Computed values

Calculations on the (111) surface of Se (Pm-3m) (16.1 Å film) with WC yield a work function of 5.06 eV. As measured, Se (gray, P3121) has a work function of 5.9 eV (listed as electronic, not thermal, work function).
Calculations on a (100) slab of Co3Fe2Ni2 (thickness ≈ 8 Å, indices referred to the ordered cell, Ru substituted for the outermost Fe) with LDA yield a work function of 4.72 eV.
With r2SCAN, we obtain for the β-Cu3Ti (100) surface (d_slab = 8.5 Å) a work function of 4.63 eV.
With r2SCAN, we obtain for the Au3Cu4Rh (100) surface (No. 12) (d_slab = 10.0 Å) a work function of 4.90 eV.
Calculations on the Al3CuNi3 (11-20) surface (No. 160) (d_slab = 4.0 Å) with PBEsol yield a work function of 4.42 eV.
Calculations on a 2D slab of Pd2PtSe3Te3 (No. 146) (4 monolayers) with vdW-DF3-opt1 (remark: doubtful) yield a work function of 4.70 eV.
With PBEsol, we obtain for the AlCa2Si (010) surface (No. 38) (d_slab = 11.1 Å) (remark: doubtful: the smearing may have much effect on the result) a work function of 3.34 eV.
With HISS+SOC, we obtain for the AlCuIrTi (110) surface (No. 216) (d_slab = 8.5 Å) a work function of 4.37 eV.
With LDA, we obtain for the Mg5Y (101) surface (No. 123) (d_slab = 10.0 Å) a work function of 3.76 eV.
With HSE06, we obtain for the (0001) surface of Sc4Ir3 (R-3m) (7.3 Å film) a work function of 2.86 eV.
With HSE06, we obtain for the Ag3Ca4Rh (10-10) surface (No. 166) (d_slab = 4.4 Å) a work function of 2.62 eV.
Calculations on the AsTiZr (100) surface (No. 139) (d_slab = 7.5 Å) with r2SCAN yield a work function of 3.73 eV.